SevenNet-0+D3(BJ) (machine-learned potential) gives the neutral Ca vacancy (VCa) in a sheet of CaO4Cl2 (28-atom cell, from the pure elements) a formation energy of 7.16 eV. v2-sregTM gives Sr2PdCuAs2 (P-6m2) (remark: doubtful) a density of states within about 0.4 eV of the Fermi level of 0.272 states/eV per atom. rVV10 gives In-site Pb (PbIn) in In2Bi2Se5 (P-3m1) (1 in 14) a substitution energy of -0.14 eV. HSE predicts that WMn2 (P63/mmc) has a bulk modulus of 337 GPa. SevenNet-0 (machine-learned potential) gives Co3Ag2Al (C2/m) a lowest optical phonon at the zone centre (negative if imaginary) of 71.57 cm⁻¹. HSE03 gives the (10-11) surface of AlB2-type HfB2 (14.9 Å film) (remark: doubtful: it includes the strain energy of another functional's geometry) a surface energy of 3.14 J/m². r²SCAN+SOC gives In substituting for Al (site 3 of 3) in Ba2Ag3Al4Sn (C222) (1 in 12) (remark: doubtful: it includes the strain energy of another functional's geometry) a substitution energy of -0.36 eV. GGA-PBEsol gives the (010) surface of La3Al3Si (Imm2) (6.6 Å film) a surface energy of 1.20 J/m². r²SCAN+rVV10 predicts that the (11-20) surface of Fe2Co2PtNi (P-3m1) (8.1 Å film) (remark: doubtful: it includes the strain energy of another functional's geometry) has a surface energy of 2.63 J/m². LDA gives CaCu4Si3 (P4/mmm) a density of states within about 0.4 eV of the Fermi level of 0.364 states/eV per atom. GGA-PBEsol gives the neutral S vacancy (VS) (3-fold site) in ZrSnS2Se2 (Cc) (24-atom cell, from the pure elements) a formation energy of 1.35 eV. SevenNet-0 (machine-learned potential) gives the (001) surface of Sr3SeTe2 (Immm) (13.8 Å film) a surface energy of 0.46 J/m².